First-principles data

| formula | system | method | remark | result |
|---|---|---|---|---|
| the gas-phase reaction Si(nPr)Cl3 + HF → Si(nPr)FCl2 + HCl | - | r²SCAN-D4//PBE0-D3(BJ) | not checked against measurements; the barrier from the reactants' complex may be much higher | activation enthalpy at 298 K (one step, from separated reactants) 100.7 kJ/mol |
| the gas-phase oxidative addition Ru(CO)4 + Si2H6 → Ru(SiH3)2(CO)4 | - | ωB97M-V//ωB97X-D3(BJ) | this method missed its lab check on activation energies | activation enthalpy at 298 K (from separated reactants, singlet path) -17.2 kJ/mol |
| gas-phase reaction Zn(iPr-amd)(C2H5) → ZnH(iPr-amd) + C2H4 | iPr-amd: N,N'-diisopropylacetamidinate | rev-vdW-DF2//PBE0-D3(BJ) | the same calculation in ωB97M-V missed its lab check on main-group barriers | activation enthalpy at 298 K (one step) 173.7 kJ/mol |
| the gas-phase reaction P(iBu)3 → PH(iBu)2 + Me2C=CH2 | - | CCSD(T)//PBE0-D3(BJ) | not checked against measurements | activation enthalpy at 298 K (one step) 308.8 kJ/mol |
| gas-phase reaction MnCp2 + HF → MnCpF + CpH | - | ωB97M-V//PBE0-D3(BJ) | not checked against measurements; a ground state's spin is unsure; the reactants first form a complex; the barrier from the reactants' complex may be much higher | activation enthalpy at 298 K (one step, from separated reactants) -4.7 kJ/mol; Gibbs energy of activation at 298 K and 1 bar (one step, from separated reactants) 41 kJ/mol; Gibbs energy of activation at 500 K and 1 bar (one step, from separated reactants) 72 kJ/mol; Gibbs energy of activation at 700 K and 1 bar (one step, from separated reactants) 104 kJ/mol |
| gas-phase reaction CH3C(O)OH + Si(NH2)4 → NH3 + Si(NH2)3(OC(O)(CH3)) | second reactant: a molecular model of an amino group; surface modeled: silicon nitride | PW6B95-D3(BJ)//ωB97X-D3(BJ) | not checked against measurements | activation enthalpy at 298 K (from separated reactants, singlet path) -16.3 kJ/mol |
| gas-phase reaction Hf(CH3)2Cp2 + Si(NH2)4 → Hf(NHSi(NH2)3)(CH3)2Cp + CpH | second reactant: a molecular model of an amino group; surface modeled: silicon nitride | PBE0-D3(BJ)//ωB97X-D3(BJ) | not checked against measurements; another of the model's groups binds in the highest saddle, which may lie too low | activation enthalpy at 298 K (from separated reactants, singlet path) 79.9 kJ/mol |
| vapor-phase reaction of the amidinate Rh(Me-amd)(CO) with H2O yielding RhH(Me-amd)(OH)(CO) | Me-amd: N,N'-dimethylacetamidinate | PW6B95-D3(BJ)//ωB97X-D3(BJ) | the same calculation in ωB97M-V missed its lab check on activation energies | activation enthalpy at 298 K (from separated reactants, singlet path) 23.2 kJ/mol |
| the gas-phase reaction SiMe3(NHtBu) → SiMe3(NH2) + Me2C=CH2 | - | r²SCAN-D4//PBE0-D3(BJ) | not checked against measurements | activation enthalpy at 298 K (one step) 282.5 kJ/mol |
| the gas-phase reaction TiBr4 + HF → TiFBr3 + HBr | - | r²SCAN-D4//PBE0-D3(BJ) | not checked against measurements; the barrier from the reactants' complex may be much higher | activation enthalpy at 298 K (one step, from separated reactants) 19.9 kJ/mol |
| metathesis reaction TaF5 + SiCl4 → TaClF4 + SiCl3F in the gas phase | - | r²SCAN-D4//ωB97X-D3(BJ) | not checked against measurements | activation enthalpy at 298 K (from separated reactants, singlet path) 51.9 kJ/mol |
| gas-phase protolysis Mo(CH2CHCH2)Cp(CO)2 + HCOOH → Mo(CH2CHCH2)(HCOO)(CO)2 + CpH | - | PBE0-D3(BJ)//ωB97X-D3(BJ) | the same calculation in ωB97M-V missed its lab check on activation energies; part of the path wasn't followed, so the barrier may be higher | activation enthalpy at 298 K (from separated reactants, singlet path) 142.1 kJ/mol |
| gas-phase reaction SiH3(NHtBu) → SiH3(NH2) + Me2C=CH2 | - | r²SCAN-D4//PBE0-D3(BJ) | not checked against measurements | activation enthalpy at 298 K (one step) 263.9 kJ/mol |
| gas-phase reaction MoCl5 + cyclo[NHSiH2NHSiH2] → Mo(NHSiH2NHSiH2Cl)Cl4 | second reactant: a molecular model of a silazane ring of two Si; surface modeled: silicon nitride | PBE0-D3(BJ)//ωB97X-D3(BJ) | not checked against measurements; a structure keeps a stray imaginary mode | activation enthalpy at 298 K (from separated reactants, doublet path) -59.5 kJ/mol |
| metathesis reaction Ir(CH2CHCH2)(CO)3 + BH3 → IrH(CO)3 + BH2CH2CHCH2 in the gas phase | - | PBE0-D3(BJ)//ωB97X-D3(BJ) | not checked against measurements; a lower saddle may exist | activation enthalpy at 298 K (from separated reactants, singlet path) 30.3 kJ/mol |
| gas-phase reaction Rh(acac)(chd) + H2 → RhH(chd) + Hacac | acac: acetylacetonato, chd: 1,3-cyclohexadiene | ωB97M-V//PBE0-D3(BJ) | not checked against measurements; the saddle lies below the separated products; oxidative addition wasn't searched | activation enthalpy at 298 K (one step, from separated reactants) 107.2 kJ/mol; Gibbs energy of activation at 298 K and 1 bar (one step, from separated reactants) 137 kJ/mol; Gibbs energy of activation at 500 K and 1 bar (one step, from separated reactants) 160 kJ/mol; Gibbs energy of activation at 700 K and 1 bar (one step, from separated reactants) 184 kJ/mol |
| the gas-phase ligand exchange Co(CH2CHCH2)(CO)3 + SiH2Cl2 → CoH(CO)3 + SiHCl2CH2CHCH2 | - | r²SCAN-D4//ωB97X-D3(BJ) | not checked against measurements; part of the path wasn't followed, so the barrier may be higher | activation enthalpy at 298 K (from separated reactants, singlet path) 111.3 kJ/mol |
| the gas-phase reaction CH3CHCCCH2 → CH3CCCCH + H2 | - | ωB97M-V//PBE0-D3(BJ) | this method missed its lab check on main-group barriers | activation enthalpy at 298 K (one step) 344.6 kJ/mol |
| protolytic elimination of H2 from SiH2Cl2 + HCOOH to form SiHCl2OCHO in the gas phase | - | CCSD(T)//ωB97X-D3(BJ) | the same calculation in ωB97M-V missed its lab check on activation energies | activation enthalpy at 298 K (from separated reactants, singlet path) 95.8 kJ/mol |
| the gas-phase reaction WCp2H2 + NH3 → WCpH2(NH2) + CpH | - | r²SCAN-D4//PBE0-D3(BJ) | not checked against measurements; the saddle lies below the separated products; the barrier from the reactants' complex may be much higher | activation enthalpy at 298 K (one step, from separated reactants) 155.0 kJ/mol |
| the gas-phase abstraction SiF4 + CH3 → SiF3 + CH3F | - | PW6B95-D3(BJ)//ωB97X-D3(BJ) | the same calculation in ωB97M-V missed its lab check on activation energies | activation enthalpy at 298 K (from separated reactants, doublet path) 254.9 kJ/mol |
| the gas-phase reaction Si2H6 → SiH4 + SiH2 | - | ωB97M(2)//ωB97M-V | the same calculation in ωB97M-V missed its lab check on main-group barriers; the saddle lies below the separated products | activation enthalpy at 298 K (one step) 181.2 kJ/mol |
| the gas-phase reaction WF6 + Si(NH2)(OSiH3)3 → W(NHSi(OSiH3)3)F5 + HF | second reactant: a molecular model of an amino group on oxide; surface modeled: silicon oxynitride | r²SCAN-D4//ωB97X-D3(BJ) | not checked against measurements | activation enthalpy at 298 K (from separated reactants, singlet path) 83.4 kJ/mol |
| gas-phase reaction AsMe3 + NH3 → AsMe2(NH2) + CH4 | - | ωB97M(2)//PBE0-D3(BJ) | not checked against measurements; the barrier from the reactants' complex may be much higher | activation enthalpy at 298 K (one step, from separated reactants) 261.9 kJ/mol |
| gas-phase oxidative addition Ru(C2H5)Cp(CO) + Si2H6 → Ru(C2H5)(SiH3)2Cp(CO) | - | r²SCAN-D4//ωB97X-D3(BJ) | the same calculation in ωB97M-V missed its lab check on activation energies | activation enthalpy at 298 K (from separated reactants, singlet path) 38.2 kJ/mol |
| gas-phase reaction Al(CH3CH(CH2)CH3)2(MeCp) → AlH(CH3CH(CH2)CH3)(MeCp) + CH3C(CH2)CH3 | - | ωB97M-V//PBE0-D3(BJ) | this method missed its lab check on main-group barriers | activation enthalpy at 298 K (one step) 139.5 kJ/mol |
| gas-phase reaction InMe2(iPr) → InHMe2 + propene | - | ωB97M-V//PBE0-D3(BJ) | not checked against measurements | activation enthalpy at 298 K (one step) 150.0 kJ/mol; Gibbs energy of activation at 298 K and 1 bar (one step) 158 kJ/mol; Gibbs energy of activation at 500 K and 1 bar (one step) 161 kJ/mol; Gibbs energy of activation at 700 K and 1 bar (one step) 165 kJ/mol |
| gas-phase reaction AlH2(NiPr2) → AlH + HNiPr2 | - | PBE0-D3(BJ) | not checked against measurements | activation enthalpy at 298 K (one step) 257.8 kJ/mol; activation entropy at 298 K and 1 bar (one step) 0 J/(mol K) |
| the gas-phase abstraction Mo(PhEt)2 + OH → Mo(cyclo[C(CHCH3)CHCHCHCHCH])(PhEt) + H2O | PhEt: ethylbenzene | PBE0-D3(BJ)//ωB97X-D3(BJ) | the same calculation in ωB97M-V missed its lab check on activation energies | activation enthalpy at 298 K (from separated reactants, doublet path) -101.0 kJ/mol |
| protolytic elimination of CH4 from Ga(CH3)3 + HI to form Ga(CH3)2I in the gas phase | - | ωB97M-V//ωB97X-D3(BJ) | this method missed its lab check on activation energies | activation enthalpy at 298 K (from separated reactants, singlet path) 20.5 kJ/mol |
| the gas-phase reaction MoCl5 + Si(OCH3)(OSiH3)3 → Mo(OSi(OSiH3)3)Cl4 + CH3Cl | second reactant: a molecular model of a methoxy group; surface modeled: silica | PW6B95-D3(BJ)//ωB97X-D3(BJ) | not checked against measurements | activation enthalpy at 298 K (from separated reactants, doublet path) 132.5 kJ/mol |
| gas-phase reaction Zn(C2H5)Br → ZnHBr + C2H4 | - | rev-vdW-DF2//PBE0-D3(BJ) | the same calculation in ωB97M-V missed its lab check on main-group barriers | activation enthalpy at 298 K (one step) 204.3 kJ/mol |